* Mo((CH3)3CN)2Cl2 adsorbed on Mo(110) precovered with 24.0 B per nm², periodic surface cell of 1.75 square nanometres: rev-vdW-DF2 (remark: this method missed its lab check on clean surfaces; an adsorbed state may be short-lived; the search may have missed a lower arrangement of the layer) adsorption energy (negative if bound) -3.53 eV
* adsorbed SiH₃N(CH₃)₂ on iPr-dad-precovered (0.6 nm⁻²) Ni/Si-terminated NiSi(111), 1.54 nm² cell, iPr-dad: 1,4-diisopropyl-1,4-diazabutadiene: rev-vdW-DF2 (remark: this method missed its lab check on clean surfaces; an adsorbed state may be short-lived) adsorption energy (negative if bound) -1.27 eV
* hexafluoroacetylacetone (enol) adsorbed on fluorinated anatase TiO2(101), with 5.2 terminal F and 5.2 bridging F per nm², molecular adsorbate, areal density 0.86 nm⁻²: rev-vdW-DF2//r2SCAN+rVV10 (remark: not checked against measurements) adsorption energy (negative if bound) -0.38 eV
* C₂H₄ on chlorinated m-HfO₂(1̄11) with 2.3 on-top and 6.9 bridge-bonded Cl per nm², molecular adsorbate, areal density 0.76 nm⁻²: rev-vdW-DF2//r2SCAN+rVV10 (remark: not checked against measurements) adsorption energy (negative if bound) -0.23 eV
* CH3CH2OH adsorbed on Ir(111) precovered with 1.9 (Cp) per nm², 1.61 nm² cell: rev-vdW-DF2 (remark: this method missed its lab check on clean surfaces; the layer has a lower arrangement that the search missed) adsorption energy (negative if bound) -0.68 eV
* O₃ on Ru(101̄5) with 2.2 TMM nm⁻² preadsorbed, 1.35 nm² cell, tmm: trimethylenemethane: rev-vdW-DF2 (remark: this method missed its lab check on clean surfaces; an adsorbed state may be short-lived; it may split as it lands; the layer has a lower arrangement that the search missed; the search may have missed a lower arrangement of the layer) adsorption energy (negative if bound) -4.26 eV
* Al(CH₃)₂Cl adsorbed on Al-terminated θ-CuAl₂(001) precovered with 2.2 hfac per nm², 1.83 nm² cell, hfac: hexafluoroacetylacetonate: rev-vdW-DF2 (remark: this method missed its lab check on clean surfaces; the layer rearranges into a lower form than its reference; the layer has a lower arrangement that the search missed; the search may have missed a lower arrangement of the layer) adsorption energy (negative if bound) -0.90 eV
* Pt(CH₂CHCH₂)₂/PtSi(011) (b < a < c setting, Si-terminated) with 2.5 H/nm² preadsorbed, periodic surface cell of 1.58 square nanometres: RPBE//rev-vdW-DF2 (remark: the same calculation in rev-vdW-DF2 missed its lab check on clean surfaces) adsorption energy (negative if bound) -2.30 eV, change in adsorption energy from the clean surface (positive if weaker) 0.11 eV
* NH₂ on the bare, symmetric-dimer (2×1)-reconstructed diamond(100) surface, molecular adsorbate, areal density 0.99 nm⁻²: r2SCAN+rVV10 (remark: this method missed its lab check) adsorption energy (negative if bound) -3.67 eV
* SiH2(NHtBu)2 adsorbed on bare bixbyite In2O3(111), molecular adsorbate, areal density 0.56 nm⁻²: r2SCAN+rVV10 (remark: not checked against measurements; at best metastable, as a reacted form is lower in r2SCAN+rVV10) adsorption energy (negative if bound) -2.07 eV
* HNMe2 adsorbed on hydroxylated MgO(111), with 13.1 bridging OH per nm², molecular adsorbate, areal density 1.09 nm⁻²: r2SCAN+rVV10 (remark: not checked against measurements) adsorption energy (negative if bound) -0.47 eV
* SiH₃CH₃ on Si-terminated tetragonal WSi₂(112) in the presence of preadsorbed tungsten (18.5 × 10¹⁴ atoms/cm²), periodic surface cell of 1.24 square nanometres: RPBE//rev-vdW-DF2 (remark: the same calculation in rev-vdW-DF2 missed its lab check on clean surfaces; an adsorbed state may be short-lived; it may split as it lands; the layer is metastable) adsorption energy (negative if bound) -2.27 eV
* CH₃CH₂NHCH₃ adsorbed on the Co/Si termination of CoSi₂(110): optB88-vdW//rev-vdW-DF2 (remark: the same calculation in rev-vdW-DF2 missed its lab check) adsorption energy (negative if bound) -1.31 eV, formation energy (against CH4(g), NH3(g) and H2(g)) 1.12 eV
* SiHMe3 adsorbed on fluorinated wurtzite ZnO(10-10), with 11.9 F per nm², coverage 0.75 per nm², intact: rev-vdW-DF2//r2SCAN+rVV10 (remark: not checked against measurements; the surface is metastable, as it has a lower form) adsorption energy (negative if bound) -0.52 eV
* Pt(MeCp)Me3 adsorbed on hydroxylated β-Ga2O3(010), with 5.8 terminal OH and 5.8 bridging OH per nm², molecular adsorbate, areal density 0.73 nm⁻²: r2SCAN+rVV10 (remark: not checked against measurements) adsorption energy (negative if bound) -0.95 eV
* SiH₄ adsorbate on RuSi(110) in the CsCl structure, terminated by both Ru and Si, carrying 7.2 preadsorbed Cl per nm², periodic surface cell of 0.97 square nanometres: optB88-vdW//rev-vdW-DF2 (remark: the same calculation in rev-vdW-DF2 missed its lab check on clean surfaces; the surface itself rearranges; the layer rearranges into a higher form than its reference, and a lower one may exist) adsorption energy (negative if bound) -0.98 eV
* Ru(acac)3 adsorbate on the Al/Ru-terminated RuAl(110) slab, acac: acetylacetonate: rev-vdW-DF2 (remark: this method missed its lab check) adsorption energy (negative if bound) -3.98 eV, formation energy (against Ru(s), CH4(g), H2O(g) and H2(g)) 13.08 eV
* EtOH/GaP(110), clean, molecular adsorbate, areal density 0.80 nm⁻²: RPBE-D3//r2SCAN+rVV10 (remark: the same calculation in r2SCAN+rVV10 missed its lab check) adsorption energy (negative if bound) -0.91 eV
* Pt(CH₂CHCH₂)₂/Pt(111): RPBE//rev-vdW-DF2 (remark: the same calculation in rev-vdW-DF2 missed its lab check) adsorption energy (negative if bound) -1.20 eV, formation energy (against Pt(s), CH4(g) and H2(g)) 6.58 eV
* CHCOH adsorbed on Rh(100): RPBE//rev-vdW-DF2 (remark: the same calculation in rev-vdW-DF2 missed its lab check) adsorption energy (negative if bound) -3.09 eV, formation energy (against CH4(g), H2O(g) and H2(g)) 2.55 eV
* BF₃ adsorbate on a clean GaAs(110) substrate, molecular adsorbate, areal density 0.74 nm⁻²: HSE06-D3//r2SCAN+rVV10 (remark: the same calculation in r2SCAN+rVV10 missed its lab check) adsorption energy (negative if bound) -0.46 eV
* RuO₄ on clean Pd(111), molecular adsorbate, areal density 0.95 nm⁻²: r2SCAN+rVV10 (remark: this method missed its lab check) adsorption energy (negative if bound) -2.55 eV
* F adatom on the Al-terminated (100) surface of NiAl: r2SCAN+rVV10//rev-vdW-DF2 (remark: the same calculation in rev-vdW-DF2 missed its lab check) adsorption energy (negative if bound) -5.97 eV, formation energy (against HF(g) and H2(g)) -2.29 eV
* HF adsorbed on Al-terminated D023-ZrAl₃(110): optB88-vdW//rev-vdW-DF2 (remark: the same calculation in rev-vdW-DF2 missed its lab check; some starts fell apart, so it may be short-lived) adsorption energy (negative if bound) -0.29 eV
* AlI3 adsorbed on Al-terminated γ-TiAl(110) precovered with 17.5 F per nm², 1.37 nm² cell: rev-vdW-DF2 (remark: this method missed its lab check on clean surfaces; the surface itself rearranges; the layer rearranges into a higher form than its reference, and a lower one may exist; it may split as it lands; the layer has a lower arrangement that the search missed; the search may have missed a lower arrangement of the layer; may include a further rebuilding of the surface) adsorption energy (negative if bound) -1.12 eV
* RuCp2 adsorbed on AlN(10-10), with one F on each top Al and one H on each top N, molecular adsorbate, areal density 1.08 nm⁻²: r2SCAN+rVV10 (remark: not checked against measurements) adsorption energy (negative if bound) -0.57 eV
* AlI3 adsorbed on Al/Sc-terminated Al3Sc(111) precovered with 3.0 (Cp) per nm², 2.03 nm² cell: r2SCAN+rVV10//rev-vdW-DF2 (remark: the same calculation in rev-vdW-DF2 missed its lab check on clean surfaces; an adsorbed state may be short-lived; may include a further rebuilding of the surface) adsorption energy (negative if bound) -1.16 eV
* Mo(CO)6 adsorbed on Si(111), with one Cl on each top Si atom, coverage 0.87 per nm², intact: r2SCAN+rVV10 (remark: not checked against measurements) adsorption energy (negative if bound) -0.33 eV
* otherwise bare TaC(100) slab with adsorbed methanol, molecular adsorbate, areal density 0.78 nm⁻²: vdW-DF2 (remark: the same calculation in r2SCAN+rVV10 missed its lab check) adsorption energy (negative if bound) -0.76 eV
* SiHCl₃ adsorbed on Co/Si-terminated CoSi(100) precovered with 3.2 Me-amd per nm², 1.56 nm² cell, Me-amd: N,N'-dimethylacetamidinate: r2SCAN+rVV10//rev-vdW-DF2 (remark: the same calculation in rev-vdW-DF2 missed its lab check on clean surfaces; the layer has a lower arrangement that the search missed; the slab's lower magnetic state isn't used) adsorption energy (negative if bound) -0.59 eV
* EtSH adsorbed on bare Ge(111), with adatoms and rest atoms (2×2), molecular adsorbate, areal density 0.60 nm⁻²: HSE06-D3//r2SCAN+rVV10 (remark: the same calculation in r2SCAN+rVV10 missed its lab check; a bond of the surface opens) adsorption energy (negative if bound) -0.79 eV
* SiH3(NMe2) adsorbed on bare β-Si3N4(10-10), coverage 0.76 per nm², intact: ωB97M-V//r2SCAN+rVV10 (remark: not checked against measurements; at best metastable, as a reacted form is lower in r2SCAN+rVV10) adsorption energy (negative if bound) -2.85 eV